aqueous cleavage of the Si-O bond of Si(CH3)3-OSi(OH)3 (a cluster model of a silylated oxide or low-k film) by two HF, extra explicit H2O: 3, etchant: 1 mol/L, preassociated, pathway: direct, no adduct by B3LYP-D4/C-PCM (remark: this method missed its lab check) -> Gibbs free energy increase at 25 °C between the two points that define the ωB97M-V barrier 104.6 kJ/mol
amorphous SiO2 with 4.1 OH per nm², reaction [C2H3O2]* + Hf(NO3)4 → NO3* + [C2H3O2]Hf(NO3)3 at a full inhibitor layer of acetic acid (bound by AcOH + OH* → C2H3O2* + H2O; 3.4 per nm²), 1.45 nm² cell by optB88-vdW//r2SCAN+rVV10 (remark: not checked against measurements; one patch of a glass that a learned potential made; the slab has a lower form) -> reaction energy to the adsorbed products, relative to the separated reactants -1.06 eV, overall reaction energy, separated reactants to separated products 0.34 eV
Ru(0001) surface with a 1/4 ML p(2×2) oxygen adlayer in hcp hollow sites, surface O atom (bonded to 3 Ru, and to Hf of the adsorbate; 0.5 Å above the adsorbate-free surface's top heavy atom) beside the adsorbed product of the step HfCl4 → HfCl3* + Cl*, adsorbed at an areal density of 0.99/nm² by PBEsol ΔSCF on r2SCAN+rVV10 geometries (remark: its lab check passed, but had no case like this; the product may have lower forms) -> O 1s BE (vs. EF, one-point calibration to experiment) 530.44 eV
wurtzite AlN containing 12.5 at.% scandium relative to total cations, cell relaxed to zero stress, single Al₄₂Sc₆N₄₈ SQS, all units switched together via the layered hexagonal phase by DFT (r2SCAN) (remark: not checked against measurements) -> switching barrier Eb 173.4 meV per formula unit, energy of the switched state referenced to the as-built state, dopants staying on the same sites 1.2 meV per formula unit
SiH₂(SiH₃)-H + CH3COOOH reaction (Si-H oxidation in water, cluster model of Si), 3 additional explicit water molecules, 1 M etchant, stepwise oxidation by ωB97M-V/SMD//B3LYP-D4 (remark: this method missed its lab check; the change with temperature is unreliable) -> maximum Gibbs energy rise from the reactants or any minimum to a later transition state at 80 °C 151.4 kJ/mol, log10 of the pseudo-first-order Eyring rate constant per bond in s⁻¹ at 80 °C and 1 mol/L etchant -9.5
anatase cell of 8 TiO₂ units with 1 Y and 1 Ta occupying Ti positions, relaxed to zero stress, lowest-energy configuration sampled, SG P1, axes as in ideal anatase, a ≤ b by DFT-LDA (remark: the same calculation in PBEsol on the r2SCAN+rVV10 structure missed its lab check) -> optical dielectric constant along the a axis 6.22, bb component of the electronic dielectric tensor 6.08, c-axis electronic dielectric constant 5.49
TiAl [P4/mmm], free-standing 0.42 nm thick (110) film, indices of the four-atom cell, 3 atomic layers, both faces Al-terminated by RPBE on rescaled r2SCAN geometries (remark: this method missed its lab check on elements' work functions) -> work function Φ 4.27 eV
gas-phase dissociative ionization e⁻ + GaMe(NMe2)2 → Ga(NMe2)2⁺ + CH3 + 2 e⁻ by r2SCAN-D4//ωB97X-D3(BJ) (remark: not checked against measurements) -> 0 K thermochemical limit for the reaction 9.31 eV
β-Si₃N₄(0001) surface with OH and NH densities of 6.0 and 6.0 nm⁻², respectively, reaction MoO2Br2 → MoO2Br2(HO)* (in which the surface's Si-O bond parts, with what it took from the surface in brackets), lateral cell area: 1.50 nm² by optB88-vdW//r2SCAN+rVV10 (remark: not checked against measurements; the slab has a lower form) -> ΔEr for forming the adsorbed products from the non-interacting reactants, with the surface annealed -0.56 eV
Si, Ga_Si-Sb_Si pair, charge 0, atom: Sb with 3 Si at 2.55 Å and 1 Ga at 2.60 Å, part of the defect by HSE06 ΔSCF on r2SCAN geometries (remark: such values missed their lab check, which had only other elements; one k-point can split like atoms by about 0.3 eV) -> Sb 3d BE shift referenced to the antimony-on-silicon defect with charge +1 -0.67 eV
bare Cu(111), reaction HfCp(NMe2)3 → Hf(C5H5)(NMe2)2* + NMe2* (HfCp(NMe2)3 = (cyclopentadienyl)tris(dimethylamido)hafnium), 0.88 nm² cell by r2SCAN+rVV10 (remark: not checked against measurements) -> reaction energy to the adsorbed products, relative to the separated reactants -1.30 eV
4H-SiC:Sb (P63mc, 1.56% of Si sites, [Sb] = 7.6×10²⁰ cm⁻³), r2SCAN cell dimensions of the dopant-free crystal, periodic neutral dopants, h site 4-fold coordinated by C, local point group 3m, spin-orbit effects excluded by HSE06 on r2SCAN geometries (remark: not checked against measurements; another form is close in energy, and other methods may prefer it) -> number of conduction electrons per impurity atom 1
a free-standing (001) film of 6 cation layers cut from brookite (Pbca) TiO2, indexed on a 9.2 × 5.4 × 5.1 Å cell, with 1 H2O taken up on each face per 50 Å² cell by r2SCAN+rVV10 (remark: the same calculation in HSE06 missed its lab check; sensitive to the arrangement of H; the k-mesh can miss a band edge) -> ionisation energy I from bulk Ev (mean of top and bottom faces) 7.56 eV
amorphous InGaZnO₄ with a surface OH density of 6.9 nm⁻², Al atom (bonded to 3 C, and to O of the surface) of intact adsorbed AlEt3, adsorbed at an areal density of 0.86/nm² by r2SCAN on r2SCAN+rVV10 geometries (remark: one small patch, and a learned potential made the glass; the surface is metastable, as it has a lower form; at best metastable, as a reacted form is lower) -> ground-state QTAIM charge of Al 2.31 e, Bader charge of Al with the core hole (hole charge included) 2.38 e, increase in the adsorbate's Bader electron population with the core hole (an overestimate of the charge transfer) 0.14
glassy Ga₂O₃, O vacancy (charge +1; the missing O was bonded to 2 Ga; nearest metals Ga at 1.9 Å, Ga at 2.9 Å, Ga at 3.1 Å, Ga at 3.4 Å and Ga at 3.5 Å) by hybrid DFT (HSE06) (remark: not checked against measurements; a learned potential made the glass) -> excess energy over the mean of the next higher and next lower charge states (positive means never the ground state) 0.51 eV
MgO (magnesium oxide), Ce_Mg, N_defect = 1e20 cm^-3, charge state +2, free-carrier scattering omitted by r2SCAN + T-matrix and Boltzmann transport (remark: this method missed its lab check on dopants that give free carriers; the defect's scattering is probably a little low) -> κ_lat at room temperature with the defect modeled as a pure force-constant perturbation 40.3 W/mK
H-passivated Ge(001)-2×1, band of the antisymmetric stretch of H bonded to two Ge (one mode per cell) at the reacting site after the step H* + H* → H2(g) (with both atoms from the first of two neighbouring top atoms that aren't dimerised (GeH-H and GeH-H); each site atom also has an outer H), lateral cell size 2.6 nm² by DFT (PBEsol) (remark: not checked against measurements; the product may have lower forms) -> IR band intensity per simulation cell (electric field along the surface normal) 0.0 km/mol
gas-phase fragmentation of ScCl₃(NH₃)⁺ to Cl⁺ and neutral ScCl₂(NH₃) by ωB97M-V//ωB97X-D3(BJ) (remark: not checked against measurements) -> E_diss at 0 K 8.02 eV
Si–O bond-breaking reaction between HF and the borosilicate glass model anion SiF₃-OB(OH)₃⁻ under aqueous conditions, plus 3 explicit H2O, etchant conc. 1 M, proceeding associatively by ωB97M-V/C-PCM//B3LYP-D4 (remark: this method missed its lab check) -> G(reactant complex) − G(separated reactants) at 25 °C -0.1 kJ/mol, Gibbs energy of activation Δ‡G for TS1 measured from the isolated reactants (formation of the Si-F bond, 25 °C) 10.0 kJ/mol, ΔG(INT1, adduct) at 25 °C relative to separated reactants -22.4 kJ/mol, relative Gibbs energy of TS2 (hydrogen transfer, 25 °C, separated reactants as zero) -2.5 kJ/mol, ΔG of the second intermediate vs. separated reactants (adduct, 25 °C) -9.8 kJ/mol, ΔG(isolated reactants → TS3) at 25 °C with the Si-O bond forming in TS3 -3.3 kJ/mol
amorphous 2:1:1 indium-gallium-zinc oxide, O atom (bonded to 2 In, 1 Ga and 1 Zn; 2.60 Å from the defect) at an O vacancy (charge +2; the missing O was bonded to 1 In, 1 Ga and 1 Zn; nearest metals Ga at 2.1 Å, Zn at 2.1 Å, In at 2.3 Å, In at 3.7 Å and In at 3.8 Å) by DFT (r2SCAN) (remark: such values missed their lab check; a learned potential made the glass) -> NQCC C_Q for ¹⁷O 3.75 MHz, EFG tensor asymmetry 0.86
LaIrSi3 [I4mm], r2SCAN structure by r2SCAN with spin–orbit coupling + Boltzmann transport with a constant relaxation time (remark: the same calculation in r2SCAN missed its lab check on Hall coefficients for a constant mean free path) -> ordinary RH (B ∥ a, B → 0, 295 K) 0.000 ×10⁻¹⁰ m³/C, ordinary part of the weak-field Hall coefficient at 295 K for H//c (RH < 0 if electron-like) 1.05 ×10⁻¹⁰ m³/C, ordinary Hall coefficient R0 in the weak-field limit at 295 K, averaged over directions (negative for electron-like carriers) 0.350 ×10⁻¹⁰ m³/C
rutile SnO₂ [No. 136], Vac_Sn-Hᵢ pair, charge -3, C1 but nearly Cs symmetry, atom: the defect's H, with 1 O as neighbours by DFT (r2SCAN) (remark: further local modes may be missing) -> d(H···O) to the closest acceptor that O–H points towards 2.36 Å, R(O···O) to the nearest acceptor faced by the O–H group 2.94 Å, donor–hydrogen–acceptor angle for O–H and the nearest acceptor it faces (O) 117 deg
interstitial H near the interface of amorphous ZrO2 on amorphous SiO2, 0.8 Å into the amorphous SiO2 from interface 1, bonded to 1 O at charge +1, bonded to 1 Zr at charge -1 by TASK (remark: one site in one model; includes a wider rearrangement of the stack; not converged with the cell's size; its depth differs with its charge; the same calculation in HSE06 missed its lab check) -> thermodynamic transition level ε(+1/-1) relative to the valence band maximum of amorphous ZrO₂ 3.19 eV
AlN(0001), with NH2 on three in four of the top Al atoms and NH3 on the rest, reaction N-H* + RuCpEt(CO)2 → N-Ru(C5H5)(CO)2* + C2H6 (RuCpEt(CO)2 = dicarbonyl(cyclopentadienyl)(ethyl)ruthenium), 1.00 nm² cell by HSE06-D3(BJ)//r2SCAN+rVV10 (remark: not checked against measurements; the polar slab has an unscreened field) -> reaction energy to the adsorbed products, relative to the separated reactants 0.13 eV, overall reaction energy, separated reactants to separated products 0.47 eV, product desorption energy 0.34 eV
the reaction CH3NH* → CH2NH* + H* on Si-terminated IrSi(011) (axes b < a < c) by rev-vdW-DF2 (remark: not checked against measurements) -> ΔE_rxn (species adsorbed separately) 0.42 eV
fluorinated α-Al₂O₃(0001), θ(F) = 10.2 nm⁻², top Al atom (originally bonded to 3 F and 3 O) carrying 1 OCH3 (the surface has 1 F fewer), rebuilt surface, 1.37 nm² simulation cell by r2SCAN+rVV10 (remark: the starting site has a lower form; the surface has many rebuilt forms, and lower ones may exist) -> Bader atomic charge of Al 2.61 e, summed ligand Bader charge -0.83 e, Al atom outward displacement -0.08 Å, shortest Al–surface bond length 1.74 Å, number of bonds anchoring the aluminum atom to the surface that remain 5
amorphous 2:1:2 indium-gallium-zinc oxide, O atom (bonded to 1 In, 2 Ga and 1 Zn; to 1 In and 2 Ga without the defect; 2.07 Å from the defect) at interstitial H (charge -1; as a hydroxyl; nearest metals Zn at 2.3 Å, In at 2.5 Å, Zn at 2.5 Å, In at 2.6 Å and Ga at 2.7 Å) by DFT (r2SCAN) (remark: not checked against measurements; a learned potential made the glass; it may ionize in a larger cell; metals trap two of the electrons, and in HSE06 such forms are almost never as stable as charge +1; includes a lasting rearrangement of the glass; without the cell's charged background, about 0.2 eV higher per unit of positive charge; with the core hole its sign may differ) -> O 1s binding energy shift in the initial-state approximation, relative to the O mean in the pristine film -0.47 eV, ΔEB(O 1s, initial state) with respect to the same site in the defect-free cell -0.08 eV
interstitial H near the Si(001)/Si₄O₅N₂ interface, interface 2, 0.4 Å deep in Si, 1 bonded Si neighbours when charged +1, 1 when charged -1 by hybrid DFT (HSE06) (remark: one site in one model; this method missed its lab check; includes rebonding) -> vertical CTL (0 → +1) referenced to the Si VBM 0.09 eV, structural relaxation energy after vertical charging, q = 0 to q = +1 0.79 eV, mass-weighted structural difference between the equilibrium geometries in charge states +1 and 0 11.9 amu^½ Å
single gas-phase pair of neutral Sc and Sn atoms, b = 0 trajectory on the lowest electronic state found, as a function of relative translational energy by scalar-relativistic Hartree-Fock (remark: not checked against measurements) -> minimum interatomic separation R_min in a collision at 1 eV 2.265 Å, minimum interatomic separation R_min in a collision at 3 eV 2.106 Å, minimum interatomic separation R_min in a collision at 10 eV 1.777 Å, minimum interatomic separation R_min in a collision at 30 eV 1.465 Å, minimum interatomic separation R_min in a collision at 100 eV 1.135 Å, minimum interatomic separation R_min in a collision at 300 eV 0.850 Å
gaseous SnMe3(OPh), name: trimethyl(phenoxo)tin by ωB97X-D3(BJ) -> Hirshfeld atomic charge of Sn 0.60 e, Hirshfeld charge on each CH3 ligand -0.10 e, Hirshfeld charge on the phenoxo ligand -0.32 e
vacuum-separated HfO₂ (110) slab containing 6 cation planes and constructed from the tetragonal structure (space group P42/nmc), indexed in a 3.6 × 3.6 × 5.2 Å basis, double-sided H₂O adsorption, 4 per side per 26 Å² cell by r2SCAN on r2SCAN+rVV10 geometries (remark: not checked against measurements) -> excess energy over the bulk monoclinic (P21/c) polymorph and free H₂O molecules at 0 K -147.0 meV per cation, parent-crystal ΔE vs. bulk monoclinic (P21/c) 147.5 meV per cation
L12 Ni3Si(111) with a flat, clean surface, (1×1) surface cell by DFT (r2SCAN) -> relative change of the spacing between the first and second atomic layers on relaxation -1.0 %